Simulation summary

r²SCAN-D4/SMD//B3LYP-D4 predicts that HF/H3O⁺-mediated cleavage of the Hf–N bond in aqueous solution (oxidised hafnium nitride surface modelled as a HfF3-NH2 cluster) (route starting with metal binding of the new group, in 1 M pre-associated etchant with 3 extra explicit solvent waters) (remark: this method missed its lab check; the metal has fewer neighbors than in many solids, so may react far more easily than its film; the metal may hold too few waters; ωB97M-V's barriers on metals are below measured ones) has a Gibbs energy barrier at 25 °C (largest rise from the reactants or any minimum reached first) of 45.6 kJ/mol and a log10 of the Eyring rate per bond in s⁻¹ (25 °C, 1 mol/L of preassociated etchant) of 4.8. ωB97M-V/C-PCM//B3LYP-D4 predicts that hydrolytic cleavage of the tungsten–oxygen bond of the WO3 model compound WO2(OH)-OWO2OH by H3O⁺ in aqueous acid (2 additional explicit water molecules, 1 M etchant, hydrolysis) (remark: this method missed its lab check; rough, as its top isn't a saddle; the metal has fewer neighbors than in many solids, so may react far more easily than its film; the metal may hold too few waters; ωB97M-V's barriers on metals are below measured ones; forms with a further bridge, which can be much lower, were left out) has a Gibbs energy barrier at 25 °C (largest rise from the reactants or any minimum reached first) of 44.0 kJ/mol and a log10 of the Eyring rate per bond in s⁻¹ (25 °C, 1 mol/L of etchant) of 5.1. r²SCAN-D4/SMD//B3LYP-D4 predicts that aqueous-phase scission of the silicon–oxygen bond in SiF3-OSiH3 (a molecular model for SiO2) by the OH⁻ ion (2 extra explicit H2O, [etchant] = 1 M, associative pathway) (remark: this method missed its lab check) has a Gibbs energy barrier at 25 °C (largest rise from the reactants or any minimum reached first) of 59.8 kJ/mol and a log10 of the Eyring rate per bond in s⁻¹ (25 °C, 1 mol/L of etchant) of 2.3. r²SCAN-D4/SMD//B3LYP-D4 gives the aqueous cleavage of the Si-H bond of SiH(CH3)2-H (a cluster model of hydrogen-rich SiC or SiCO) by HF (adduct-free direct pathway, 1 M etchant, 3 added explicit waters) (remark: this method missed its lab check) a Gibbs energy barrier at 25 °C (largest rise from the reactants or any minimum reached first) of 95.6 kJ/mol and a log10 of the Eyring rate per bond in s⁻¹ (25 °C, 1 mol/L of etchant) of -3.9. PBE0-D3(BJ)/SMD//B3LYP-D4 gives the aqueous cleavage of the Ge-O bond of Ge(OH)3-OGe(OH)3 (a cluster model of GeO2) by acid hydrolysis with H3O⁺ (no further explicit waters, etchant at 1 mol/L, associative path) (remark: this method missed its lab check; with so few waters the barrier may be far off) a Gibbs energy barrier at 25 °C (largest rise from the reactants or any minimum reached first) of 66.3 kJ/mol and a log10 of the Eyring rate per bond in s⁻¹ (25 °C, 1 mol/L of etchant) of 1.2. ωB97M-V/SMD//B3LYP-D4 gives the aqueous cleavage of the Mo-O bond of MoO2(OH)-OMoO2OH (a cluster model of MoO3) by HF (no further explicit waters, etchant at 1 mol/L, a path on which the metal first binds the new group) (remark: this method missed its lab check; the metal has fewer neighbors than in many solids, so may react far more easily than its film; the metal may hold too few waters; ωB97M-V's barriers on metals are below measured ones; forms with a further bridge, which can be much lower, were left out) a Gibbs energy barrier at 25 °C (largest rise from the reactants or any minimum reached first) of 41.6 kJ/mol and a log10 of the Eyring rate per bond in s⁻¹ (25 °C, 1 mol/L of etchant) of 5.5. ωB97M-V/C-PCM//B3LYP-D4 predicts that the scission by HF(aq) with HCl(aq) of the Si–N bond in the Si(OH)3-NHSi(OH)3 cluster model of SiN_x (associative mechanism, 3 additional explicit waters, preformed etchant complex at 1 mol/L) (remark: this method missed its lab check; ωB97M-V's Si-N barriers are far below those from measured etch rates) has a Gibbs energy barrier at 25 °C (largest rise from the reactants or any minimum reached first) of 6.8 kJ/mol and a log10 of the Eyring rate per bond in s⁻¹ (25 °C, 1 mol/L of preassociated etchant) of 11.6. DLPNO-CCSD(T)/CBS//B3LYP-D4 plus ωB97M-V/SMD solvation predicts that B–O bond scission by F⁻(aq) in the B(OH)2–OSi(OH)3 cluster model of borosilicate glass (no extra explicit H2O, [etchant] = 1 M, associative mechanism) (remark: this method missed its lab check; with so few waters the barrier may be far off) has a Gibbs energy barrier at 25 °C (largest rise from the reactants or any minimum reached first) of 83.0 kJ/mol and a log10 of the Eyring rate per bond in s⁻¹ (25 °C, 1 mol/L of etchant) of -1.8. ωB97M-V/SMD//B3LYP-D4 predicts that the cleavage of the Si–O bond by HF in water for the Si(OH)2F-OSi(OH)3 cluster model of SiO2 (4 extra explicit H2O, [etchant] = 1 M, associative pathway) (remark: this method missed its lab check) has a Gibbs energy barrier at 25 °C (largest rise from the reactants or any minimum reached first) of 38.4 kJ/mol, a log10 of the Eyring rate per bond in s⁻¹ (25 °C, 1 mol/L of etchant) of 6.1 and a log10 of the second-order Eyring rate constant per bond in L mol⁻¹ s⁻¹ (25 °C, dilute limit) of 6.1. ωB97M-V/C-PCM//B3LYP-D4 gives the aqueous cleavage of the Ge-O bond of Ge(GeH3)2(OH)-OGeH3 (a cluster model of germanium's native oxide) by HF with H3O⁺ (3 additional explicit water molecules, 1 M preassociated etchant, alternative associative pathway, not the lowest path found) (remark: this method missed its lab check) a Gibbs energy barrier at 25 °C (largest rise from the reactants or any minimum reached first) of 21.9 kJ/mol. LC-ωPBE-D3(BJ)/SMD//B3LYP-D4 gives the breaking of the germanium-germanium bond in Ge(OH)2F-GeH3 (a molecular model of germanium) by the HF2⁻ ion in water (3 extra explicit H2O, [etchant] = 1 M, associative pathway) (remark: this method missed its lab check; B3LYP-D4 and ωB97M-V disagree, so the saddle may be misplaced; ωB97M-V's barriers for Ge and SiGe are far above those from measured etch rates) a Gibbs energy barrier at 25 °C (largest rise from the reactants or any minimum reached first) of 155.5 kJ/mol and a log10 of the Eyring rate per bond in s⁻¹ (25 °C, 1 mol/L of etchant) of -14.5. LC-ωPBE-D3(BJ)/SMD//B3LYP-D4 gives water attack facilitated by NH3(aq) on the SiN_x model cluster Si(NH2)F2-NHSiH3 with rupture of the Si–N bond (with 3 extra explicit water molecules and 1 M etchant, via an associative route other than the lowest route identified) (remark: this method missed its lab check; ωB97M-V's Si-N barriers are far below those from measured etch rates) a Gibbs energy barrier at 25 °C (largest rise from the reactants or any minimum reached first) of 45.6 kJ/mol. ωB97M-V/C-PCM//B3LYP-D4 predicts that the aqueous cleavage of the Si-C bond of SiF3-C(SiH3)3 (a cluster model of SiC or SiCO) by F⁻ (3 further explicit waters, etchant at 1 mol/L, associative path) (remark: this method missed its lab check; rough, as its top isn't a saddle) has a Gibbs energy barrier at 25 °C (largest rise from the reactants or any minimum reached first) of 96.3 kJ/mol and a log10 of the Eyring rate per bond in s⁻¹ (25 °C, 1 mol/L of etchant) of -4.1. r²SCAN-D4/SMD//B3LYP-D4 gives the aqueous cleavage of the Si-O bond of Si(OSiH3)2(CH3)-OSiH3 (a cluster model of a low-k organosilicate) by HF2⁻ with NH4⁺ (3 further explicit waters, etchant at 1 mol/L, its parts already together, an alternative to the lowest path found, associative path) (remark: this method missed its lab check) a Gibbs energy barrier at 25 °C (largest rise from the reactants or any minimum reached first) of 61.8 kJ/mol. PBE0-D3(BJ)/SMD//B3LYP-D4 predicts that the aqueous reaction of the HF2⁻ anion with Zn(OH)(H2O)2-OZn(OH)(H2O)2 (a model cluster for oxides of In, Ga, Zn or Sn, including IGZO and ITO) that breaks the Zn-O bond (3 additional explicit waters, etchant concentration 1 mol/L, via initial coordination of the entering group to the metal) (remark: this method missed its lab check; the metal has fewer neighbors than in many solids, so may react far more easily than its film; the metal may hold too few waters; ωB97M-V's barriers on metals are below measured ones; forms with a further bridge, which can be much lower, were left out) has a Gibbs energy barrier at 25 °C (largest rise from the reactants or any minimum reached first) of 53.1 kJ/mol and a log10 of the Eyring rate per bond in s⁻¹ (25 °C, 1 mol/L of etchant) of 3.5. r²SCAN-D4/SMD//B3LYP-D4 predicts that the aqueous cleavage of the Si-C bond of SiH-CH2 at a corner of the cage Si4(CH2)6, whose other corners bear H (a cluster model of SiC) by HF (adduct-free direct pathway, 1 M etchant, 3 added explicit waters) (remark: this method missed its lab check) has a Gibbs energy barrier at 25 °C (largest rise from the reactants or any minimum reached first) of 184.3 kJ/mol and a log10 of the Eyring rate per bond in s⁻¹ (25 °C, 1 mol/L of etchant) of -19.5.